Task: estimate the HSE06 result for Cu4Si2Te5Se in No. 1.
Answer: energy of mixing ΔE_mix (reference states: Cu2SiSe3 and Cu2SiTe3, both in space group Cc) 21.25 meV/atom

Q: What does r²SCAN give for Cd3Zn6Se3AsTe5 in No. 8 (middle pair) (remark: doubtful: the k-mesh, or the interpolation on it, may be too coarse)?
A: The pair interaction energy E_int (negative values indicate attraction) is -0.004 eV.

Task: estimate the MGGAC result for a (010)-oriented film of Mg5Rh6Bi (t_film ≈ 13 Å, surface ∥ parent {110}_cubic, outermost Mg → Cd).
Answer: vacuum work function 4.55 eV

Q: What does r²SCAN give for the As_Pd^{0} defect in Sc5Pd2As in No. 69 (32-atom supercell, elemental reference states)?
A: The formation energy E_f is -0.93 eV.

Q: What does vdW-DF3-opt2 give for NbPd3 in No. 194?
A: The average DOS within approximately ±0.4 eV of the Fermi level is 0.567 states/eV per atom.

Task: estimate the OFR2 result for the IrGaGe2 (110) surface in No. 63 (10.7 Å slab).
Answer: average DOS within approximately ±0.2 eV of the Fermi level 0.285 states/eV per atom

Q: What does HSE06 give for Br substituting for Cl in Sr2HFCl2 in P-4m2 (1 in 16)?
A: The theoretical largest energy gap near the Fermi level is 5.561 eV and the theoretical energy gap between occupied and unoccupied states is 5.561 eV.

Task: estimate the HSE06 result for the SrRh2As2 (001) surface in No. 14 (12.6 Å slab).
Answer: average DOS within approximately ±0.2 eV of the Fermi level 0.230 states/eV per atom

Task: estimate the PBEsol result for a (010) film of TiIr (about 8 Å thick ({110} on the underlying tetragonal axes), with Pt for the outermost Ir).
Answer: vacuum work function 4.37 eV

Task: estimate the HSE06 result for P substituting for O (site 3 of 4) in Ba2WO5 in Pnma (1 in 20).
Answer: theoretical energy gap between occupied and unoccupied states 0.000 eV

Q: What does PBEsol give for the Mg_Ca^{0} defect in CaMg2La in No. 225 (32 atoms per supercell)?
A: The average DOS within approximately ±0.4 eV of the Fermi level is 0.895 states/eV per atom.

Task: estimate the r2SCAN+rVV10 result for the Na_Bi defect (site 2 of 2) in SrBi2O4 in No. 12 (1/8 substitution).
Answer: energy of substitution 2.76 eV

Task: estimate the PBEsol result for the BaSn2Te3 (11-20) surface in No. 164 (9.2 Å slab).
Answer: CBM depth below vacuum 2.95 eV

Task: estimate the HSE06 result for In4Ga2P3Sb3 in No. 5.
Answer: theoretical largest energy gap near the Fermi level 0.784 eV and theoretical energy gap between occupied and unoccupied states 0.784 eV

Task: estimate the PBEsol result for Ru substituting for Rh in BiRhF6 in R-3 (1 in 4).
Answer: energy of substitution 0.15 eV

Q: What does PBEsol give for CaPd2SiP in No. 107 (remark: without LO-TO splitting)?
A: The highest phonon wavenumber at q = 0 (without LO–TO splitting) is 434 cm^-1.